Calculated properties

| formula | symmetry | case | method | remark | result |
|---|---|---|---|---|---|
| SiH3I adsorbed on CoSi2(110) exposing both Co and Si atoms | - | - | detailed balance with unit sticking on optB88-vdW//rev-vdW-DF2 | the same calculation in rev-vdW-DF2 missed its lab check on binding energies | log10(kd/s⁻¹) for desorption at 200 °C 2.6; log10(kd/s⁻¹) for desorption at 300 °C 5.0; log10(kd/s⁻¹) for desorption at 400 °C 6.6 |
| α-cristobalite SiO2(101) with 4.9 single silanols per nm² | - | band of the bend of CH bonded to two C and Ir (the 4th highest in wavenumber of 5 such; 2 modes per cell) at the reacting site after the step O-H* + Ir(MeCp)(chd) → O-Ir(chd)* + MeCpH (chd = 1,3-cyclohexadiene), 1.6 nm² cell | rev-vdW-DF2 | not checked against measurements; the product may have lower forms | integrated IR absorption intensity per cell, polarised along the surface normal 61 km/mol |
| fluorinated monoclinic HfO2(001), with 7.6 bridging F per nm² | - | F atom (in ClF2; bonded to Cl; F-Cl 1.71 Å) of reacted ClF3 (split into ClF2 (on O) and F (on Hf)), coverage 0.95 per nm² | r2SCAN+rVV10 | one of several forms of this termination; the surface is metastable, as it has a lower form; other products may be lower | height h above the top non-H atom of the adsorbate-free slab 3.3 angstrom |
| bare m-ZrO2(-111) surface | - | C atom (bonded to 3 H and C; one of 2 alike) of intact adsorbed AlMe2(OiPr), coverage 0.75 per nm² | PBEsol ΔSCF on r2SCAN+rVV10 geometries | not checked against measurements | ΔEB(C 1s) vs. C bonded to 3 H and C in AlMe2(OiPr)(g) -0.58 eV |
| Sn cluster of 6 atoms on the Si(111) surface, each top Si site bearing a single CH3 | - | lowest form found, unreacted with the surface | PBEsol | the same calculation in r2SCAN+rVV10 missed its lab check | binding energy per atom relative to isolated adatoms (positive = bound) 2.57 eV; dissociation energy into adsorbed 4-atom and 2-atom clusters 4.40 eV; dissociation energy into adsorbed 3-atom and 3-atom clusters 5.02 eV |
| gaseous Li(MeCp) | - | name: (methylcyclopentadienyl)lithium | binary-encounter-Bethe (BEB) theory on G0W0 levels//ωB97X-D3(BJ) | not checked against measurements | total cross section for ionization by electron impact at 8 eV 0.0763 Å²; total cross section for ionization by electron impact at 10 eV 1.10 Å²; total cross section for ionization by electron impact at 12 eV 2.04 Å²; total cross section for ionization by electron impact at 15 eV 4.29 Å²; total cross section for ionization by electron impact at 20 eV 8.17 Å²; total cross section for ionization by electron impact at 30 eV 13.4 Å² |
| alpha-quartz GeO2 | P3121 | vacancy of O, net spin 0 μB at charge +2 and 1 μB at charge +1 | DD-r2SCAN | one charge is never the lowest (negative U); an unsure charge correction | trap level Et − Ev (2+/1+) 4.32 eV; trap depth Ec − Et (2+/1+) 3.50 eV |
| initially clean Ir(100) after adsorption of 27.2 F atoms per nm² | - | 1.18 nm² cell | r2SCAN+rVV10 | a rebuilt layer, which a real surface needn't reach | avg. Bader partial charge, added F on 2 Ir -0.56 e; average F-Ir distance for added F with 2 bonded Ir neighbors 2.047 angstrom |
| alpha-Al2O3 | R-3c | C on O's site next to Ga on Al's site, charge 0, C1 symmetry, atom: the defect's C, with 1 Ga and 3 Al as neighbours | r2SCAN | - | highest single-atom vibrational wavenumber with all other atoms frozen 845 cm-1; ν̃_E (intermediate-stiffness axis, all other atoms fixed) 606 cm-1; ν̃_E (softest axis, all other atoms fixed) 389 cm-1 |
| periclase (MgO) | - | B_{Mg}-Li_{Mg}, charge 0, Cs symmetry, local vibrational mode: the highest of 4 | r2SCAN | - | fraction of the mode's kinetic energy localized on the defect's B atom 0.75; mode kinetic energy fraction on O at 1.40 Å from the defect B atom (higher value of 2 such neighbors) 0.11; KE(O)/KE(mode) for O at 1.40 Å from defect B (lower ratio of 2 such atoms) 0.11; angle of the mode eigenvector to a ⟨110⟩ axis at the defect's boron atom 0 deg |
| wurtzite AlN | - | Mo_{Al}, charge +1, spin 1, about C3v symmetry, nucleus: N with 4 Al at 1.87 to 1.90 Å, 4.27 Å from the atom with the most spin, mean of 6 alike | HSE06 | - | ¹⁴N isotropic hyperfine coupling constant 0.37 MHz; ¹⁴N anisotropic hyperfine constant b (A∥ = a + 2b) 0.10 MHz; quadrupolar coupling constant CQ for nitrogen-14 -0.07 MHz; net spin within the atom's Voronoi cell 0.002 electrons; local p-channel spin population (PAW-sphere projection) 0.001 electrons |
| zinc-blende InP | F-43m, no. 216 | N_{P}-v_{P}, charge 0, spin 1/2, about C1 symmetry, nucleus: P with 4 In at 2.54 to 2.63 Å, 6.3 Å from the atom with the most spin | HSE06 | this charge is never the stable one | net spin within the atom's Voronoi cell 0.011 electrons; Ns↑ − Ns↓ in the atom's PAW sphere 0.003 electrons; local p-channel spin population (PAW-sphere projection) 0.004 electrons |
| SiH3SiH2SiH2 adsorbed on the mixed cobalt/silicon-terminated (100) face of CoSi already covered with 8.5 chlorine atoms per square nanometer | - | 1.17 nm² cell | RPBE//rev-vdW-DF2 | the same calculation in rev-vdW-DF2 missed its lab check on clean surfaces; the surface itself rearranges; the layer rearranges into a higher form than its reference, and a lower one may exist | formation energy relative to SiH4(g) and H2(g) 1.97 eV |
| an O vacancy near the interface of amorphous ZrO2 on amorphous SiO2 | - | 0.6 Å into the amorphous ZrO2 from interface 2, at a site bonded to 1 Si + 2 Zr | HISS | one site in one model; the glass itself may hold the carrier; the defect moves or rebonds away from this site; includes a wider rearrangement of the stack; a lower structure may be missing; the same calculation in HSE06 missed its lab check | E(+2/0) − EV, with EV of amorphous ZrO2 5.00 eV |
| amorphous Ga-Zn oxide (Ga:Zn = 1:5) | - | O atom (bonded to 4 Zn; 2.21 Å from the defect) at interstitial H (charge +1; as a hydroxyl; nearest metals Zn at 2.4 Å, Zn at 2.4 Å, Zn at 2.5 Å, Zn at 2.6 Å and Zn at 2.8 Å) | r2SCAN | such values missed their lab check; a learned potential made the glass; includes a lasting rearrangement of the glass | ¹⁷O quadrupole coupling constant (C_Q) 3.17 MHz; quadrupolar asymmetry 0.60 |
| zinc-blende GaP | F-43m | Ru on Ga's site, charge +1, no free-carrier scattering | r2SCAN + T-matrix and Boltzmann transport | this method missed its lab check on dopants that give free carriers; the defect's scattering is probably a little low | defect concentration at which κ_latt(300 K) is 10% below its defect-free value 3.5e+19 per cm³; defect concentration at which κ_latt(300 K) is 50% below its defect-free value 4.9e+20 per cm³ |
| 4H-SiC | - | Cl_{C}-Ti_{Si}, 4H polytype, charge +1, spin 1, on the quasi-cubic site of C and the quasi-cubic site of Si, about Cs symmetry, nucleus: Si with 4 C at 1.88 to 1.90 Å, 5.68 Å from the atom with the most spin | PBEsol on HSE06 geometries | the ground state is unsure | net spin within the atom's Voronoi cell 0.020 electrons |
| Cl migration in bulk fcc Cu | - | - | r2SCAN | this method missed its lab check | energy of Cl in the substitutional position above its ground-state configuration there 0.00 eV; energy of the Cl–vacancy complex on Cu sites above the most stable Cl configuration there 0.28 eV |
| Si-for-Sn substitution in suspended single-layer SnS with puckered (phosphorene-like) structure | - | - | r2SCAN+rVV10 | the same atoms are lower as another defect; an unsure charge correction; such values missed their lab check | trap level Et − Ev (0/2-) 2.09 eV; trap depth Ec − Et (0/2-) -0.22 eV; ε(0/-2) − E_vac -2.86 eV |
| bare hexagonal La2O3(0001) | - | Mo atom (bonded to 6 C) of intact adsorbed Mo(CO)6, coverage 0.83 per nm² | PBEsol ΔSCF on r2SCAN+rVV10 geometries | not checked against measurements; a bond of the surface opens; a little less sure, as it converged slowly; less sure for a transition metal in a compound | core-level Mo 3d5/2 binding-energy shift relative to Mo bonded to 6 C in gaseous hexacarbonylmolybdenum -2.27 eV |
| CH3 adsorbed on the Si-terminated (011) surface of MnP-type RhSi (axes b < a < c) with 8.8 Cl per nm² adsorbed beforehand | - | 1.58 nm² cell | RPBE//rev-vdW-DF2 | the same calculation in rev-vdW-DF2 missed its lab check on clean surfaces | E_ads (negative if bound) -1.08 eV; shift in adsorption energy vs. the clean surface (positive if weaker) 1.17 eV |
| uncoated TiN(100) substrate | - | ordered monolayer of the carboxylic acid C8H8O2 (R-COOH → RCOO* + ½ H2, R = benzyl) | r2SCAN+rVV10 on rev-vdW-DF2 geometries | not checked against measurements; a small difference, which magnifies errors | differential reaction energy per molecule from 3.20 to 3.74 molecules/nm² (negative = favorable) -2.5 eV; differential reaction energy per molecule from 3.74 to 4.48 molecules/nm² (negative = favorable) -3.1 eV |
| Mo/o-Hf0.5Zr0.5O2/Mo stack in short circuit ((001)-oriented Pca2_1 film, (110)-oriented metal) | - | 8 cation planes thick, ordered alloy, bcc Mo strained to fit the film, abrupt single-domain model, polarization counted from cubic fluorite, with Mo in place of all the outermost cations and 1 O added for each outermost cation at its top interface, polarized toward the top interface | r2SCAN+rVV10 | not checked against measurements | P⊥(mid-film)/P⊥(bulk) 110 % |
| amorphous In-Ga-Zn oxide (In:Ga:Zn = 2:3:1) | - | O atom (bonded to 2 Ga and 2 Zn; to 2 Ga and 1 Zn without the defect; 2.37 Å from the defect) at interstitial H (charge -1; as a hydroxyl; nearest metals In at 2.3 Å, Ga at 2.5 Å, Ga at 2.6 Å, Ga at 2.7 Å and Zn at 3.0 Å) | r2SCAN | such values missed their lab check; a learned potential made the glass; metals trap two of the electrons, and in HSE06 such forms are almost never as stable as charge +1; includes a lasting rearrangement of the glass; the sign means little, as η is near 1 | ¹⁷O quadrupole coupling constant (C_Q) 3.29 MHz; quadrupolar asymmetry 0.99 |